formula	symmetry	theory	remark	result
Sr3Fe2MoO9	#164	r2SCAN+U	has imaginary modes; without LO-TO splitting	top zone-centre optical mode 826 cm-1
BPSe4	#23	r2SCAN+rVV10	-	ω_max 661 cm-1; highest Γ-point LO phonon wavenumber 661 cm-1; phonon band center 252 cm-1; Debye temperature θ_D from the average phonon frequency 484 K; largest phonon band gap 134 cm-1; energy of zero-point lattice vibrations 46.9 meV/atom